First-principles data

Crystal	Symmetry	Case	Theory	Remark	Adsorption energy of F by r2SCAN [eV]
Zr13Nb6C18O2	R-3m	(0001) surface	DFT-r2SCAN	-	-3.04
ZrSiS	P4/nmm	(001) surface, slab: large	DFT-r2SCAN	-	-0.53
monoclinic AgCu2O4	#12	(100) surface plane, slab: large	DFT-r2SCAN	-	2.52
rhombohedral Ni2Pt3	#166	(01-15) surface plane, slab: large	DFT-r2SCAN	-	-0.04
rhombohedral ScZrC2	#166	(10-14) surface plane, slab: large	DFT-r2SCAN	-	-0.46
orthorhombic Mo6ZnGa5C3	#36	(001) surface plane, slab: large	DFT-r2SCAN	-	-1.36
trigonal Pt2Ti4N3	#164	(0001) surface plane, slab: large	DFT-r2SCAN	-	0.27
Ni3IrPt2	P3m1	(0001) surface, slab: large	DFT-r2SCAN	-	0.94
trigonal Ta8Pt2C7	#164	(0001) surface plane, slab: large	DFT-r2SCAN	-	0.12
α-molybdenum monoboride	-	(114) surface plane, slab: large	DFT-r2SCAN	-	-1.89
PdAlO2	R-3m	(01-12) surface, slab: large	DFT-r2SCAN	-	-0.33
tetragonal Pt2ZnAl	#139	(112) surface plane, slab: large	DFT-r2SCAN	-	-0.98
monoclinic Sc15Zr21B4C36	#8	slab: large	DFT-r2SCAN	−2.38 eV and −2.34 eV on other faces	-0.50
tetragonal iron monoaluminide	#123	(101) surface plane, slab: large	DFT-r2SCAN	-	-1.12
monoclinic HfTi5N5	#12	(010) surface plane	DFT-r2SCAN	-	-2.30
monoclinic Ti2BC	#11	slab: large	DFT-r2SCAN	-	-2.82